Calculated properties

Compound & System & Method & Remark & Result \\
\hline
otherwise clean Si0.5Ge0.5(001)-2×1, strained to the lattice of Si (−2.0%) & reaction PHC(CH3)3* → PC(CH3)3* + H* (decomposition of an adsorbed fragment; the group's H moves to a surface Ge atom that is three or more bonds from its site, and its P atom bonds to a surface Si atom that is two bonds from its site) at the two atoms of one dimer (Si-PHC(CH3)3 and Si-H), 2.36 nm² cell & rev-vdW-DF2//r2SCAN+rVV10 & r2SCAN+rVV10 missed its lab check on barriers; may be too high, as neighbouring dimers tilt alike at a saddle; one random arrangement of the alloy & activation barrier 0.95 eV; reverse activation barrier E_a(rev) 1.03 eV \\
β-Si3N4(0001) surface with 6.0 NH2/nm² and 6.0 NH/nm² & reaction N-H* + Sb(OEt)3 → N-Sb(OEt)2* + EtOH (first ligand exchange), periodic surface cell, 1.50 nm² & RPBE//r2SCAN+rVV10 & r2SCAN+rVV10 missed its lab check on barriers & activation energy from the adsorbed state 1.14 eV; TS energy vs. separated reactants 1.59 eV; backward barrier from the adsorbed products 1.02 eV; E_a,overall incl. desorption (largest energy increase from any state to a later one) 1.59 eV \\
clean GaAs(110) surface & reaction AsH3(g) → AsH2* + H* (dissociative adsorption; AsH2 goes to the Al atom and H to the As atom) at two bonded surface atoms (bare Al and bare As), periodic surface cell, 1.35 nm² & RPBE//r2SCAN+rVV10 & r2SCAN+rVV10 missed its lab check on barriers; a higher saddle may lie on the way & activation energy from the adsorbed state 0.98 eV; TS energy vs. separated reactants 0.77 eV; reverse activation barrier E_a(rev) 0.53 eV \\
α-cristobalite SiO2(101) with 4.9 single silanols per nm² & reaction O-W(NtBu)2(NMe2)* + NH3 → O-W(NtBu)2(NH2)* + HNMe2 (co-reactant's ligand exchange; following O-H* + W(NtBu)2(NMe2)2 → O-W(NtBu)2(NMe2)* + HNMe2; the grafted W is bonded to one O of the surface), 1.63 nm² cell & r2SCAN+rVV10 & this method missed its lab check on barriers; a higher saddle may lie on the way & activation energy from the adsorbed state 0.86 eV; energy of the transition state with respect to the infinitely separated reactants 0.15 eV; reverse activation energy from an intermediate 0.07 eV; overall ΔE‡ including the desorption step (greatest rise from any state to any that follows it) 1.18 eV \\
Si(100)-(2×1):OH,H (1 OH + 1 H per dimer, all OH on one side of the row) & reaction O-H* + O-Zr(C5H5)(NMe2)2* → (O)2Zr(C5H5)(NMe2)* + HNMe2 (later ligand exchange; following O-H* + ZrCp(NMe2)3 → O-Zr(C5H5)(NMe2)2* + HNMe2; the grafted Zr is bonded to one O of the surface), slab area 1.18 nm² per cell & r2SCAN+rVV10 & this method missed its lab check on barriers; may be largely strain & activation energy 0.31 eV; backward activation energy from the adsorbed product complex 0.91 eV; overall ΔE‡ including the desorption step (greatest rise from any state to any that follows it) 0.63 eV \\
clean GaP(110) surface & reaction Sb(CH3)3(g) → Sb(CH3)2* + CH3* (dissociative adsorption; Sb(CH3)2 goes to the P atom and CH3 to the Ga atom) at two bonded surface atoms (bare Ga and bare P), slab area 1.25 nm² per cell & RPBE//r2SCAN+rVV10 & r2SCAN+rVV10 missed its lab check on barriers; a higher saddle may lie on the way & activation energy from the adsorbed state 1.68 eV; energy of the transition state with respect to the infinitely separated reactants 1.46 eV; reverse activation barrier E_a,r 1.68 eV \\
diamond(001)-2×1 with H on all other surface sites & reaction Br* + H* → HBr(g) (recombinative desorption) at the two atoms of one dimer (C-Br and C-H), periodic surface cell, 1.01 nm² & HSE06-D3(BJ)//r2SCAN+rVV10 & r2SCAN+rVV10 missed its lab check on barriers; a higher saddle may lie on the way; a lower path may exist; the products lie above the transition state; the saddle covers only part of the step; the saddle may be that of another motion; the surface rearranged as it relaxed & activation barrier 2.98 eV; E_a,overall incl. desorption (largest energy increase from any state to a later one) 3.40 eV \\
hydrogen-free a-SiOC containing 9 at.% carbon (Si42C10O64 cell) & reaction Si-C + HCl → Si-Cl + H-C of one molecule with one Si-C bond, for the bond with the lowest-energy transition state found & rev-vdW-DF2 on r2SCAN+rVV10 geometries & barely checked against measurements; the glass is a bond-switching model; probably about 0.2 eV too low, to judge by coupled cluster on molecules & barrier height from the molecule's lowest-energy configuration adjacent to the bond 1.46 eV \\
amorphous-state AlF3 & ligand transfer F* + AlH(CH3)2 → H* + AlF(CH3)2, which hands H to a top Al atom (originally bonded to 5 F), 1.39 nm^2 surface supercell & ωB97M-V//r2SCAN+rVV10 & r2SCAN+rVV10 missed its lab check on barriers; a higher saddle may lie on the way; one site of one small amorphous model; the barrier may be largely the molecule's release from another site & activation energy from the adsorbed state 0.87 eV; E_TS relative to the separated reactants -1.03 eV; backward barrier from the adsorbed product state 0.41 eV \\
otherwise clean GaN(10-10) surface & reaction NH3(g) + CH3* → NH2* + CH4(g) (exchange with a surface group; the molecule's H atom bonds to the surface group's C atom, and the rest of the molecule stays on the surface) at a surface Sc atom next to N, neighbouring N site occupied by H, cell area 1.32 nm² & HSE06-D3(BJ)//r2SCAN+rVV10 & not checked against measurements & activation energy from the adsorbed state 0.54 eV; TS energy vs. separated reactants -1.19 eV; backward barrier from the adsorbed products 1.04 eV \\
bare α-Al2O3(0001) & reaction SiH2(NEt2)2 → SiH2(NEt2)* + NEt2* (dissociative adsorption), slab area 1.37 nm² per cell & HSE06-D3(BJ)//r2SCAN+rVV10 & r2SCAN+rVV10 missed its lab check on barriers; the saddle may be that of another motion & activation energy from the adsorbed state 1.47 eV; energy of the transition state with respect to the infinitely separated reactants -2.12 eV; reverse activation barrier E_a,r 0.02 eV \\
pristine (10-10) facet of hexagonal wurtzite ZnO & etch step CH2F2(g) → CH2F (on 1 O and 1 Zn) + F (on 1 Zn), with the surface's Zn-O formed, and Zn-O parted (CH2F2 breaking its C-F bond), supercell cross-section 1.34 nm² & r2SCAN+rVV10 & not checked against measurements & activation energy from the adsorbed state 1.49 eV; E_TS (relative to separated reactants) 0.77 eV; backward barrier 2.40 eV \\